Simulation summary

r²SCAN+rVV10 predicts that Fe3Pt2 (I4/mmm) has a near-Fermi-level density of states (DOS, window half-width ≈ 0.2 eV) of 0.646 states/eV per atom, an electron spin polarization in an energy window around E_F of -60.41 % and a maximum spin magnetic moment on a single atom of 3.026 Bohr magnetons.
r²SCAN+SOC predicts that Cs₂IrCl₂Br₄ (No. 139) (remark: doubtful) has a near-Fermi-level density of states (DOS, window half-width ≈ 0.2 eV) of 0.585 states/eV per atom and a maximum spin magnetic moment on a single atom of 0.011 Bohr magnetons.
hybrid DFT (HSE06) predicts that Mn₂GeBr₆ (No. 163) has a computed band gap of 4.11 eV.
r²SCAN+D3(BJ)+SOC predicts that C₅H₇Br₂N₅ (No. 62) has an electron effective mass m* of 2.43 m_e.
rev-vdW-DF2 gives TiAl3-type Pd₃In (No. 139) a near-Fermi-level density of states (DOS, window half-width ≈ 0.2 eV) of 0.458 states/eV per atom and an average v_F of 5.764 10⁵ m/s.
MACE-MPA-0 (machine-learned potential) gives TiNi₃ (No. 11) a Hill-averaged shear modulus G_H of 71.82 GPa, an isotropic Young's modulus in the Voigt–Reuss–Hill (VRH) scheme of 188.8 GPa, a Voigt-Reuss-Hill Poisson ratio ν_VRH of 0.314, a polycrystalline longitudinal sound velocity of 5.831 km s⁻¹, a polycrystalline shear wave velocity of 3.035 km s⁻¹ and a Debye temperature derived from elastic moduli of 442.6 K.
DFT-PBEsol gives Ta₅Mn₄Co (No. 123) a bulk modulus B_0 of 251 GPa.
DFT (r2SCAN) predicts that YSc2AlN4 (Pmmm) has a direction-averaged hole mass m_h (harmonic mean) of 0.394 m_e.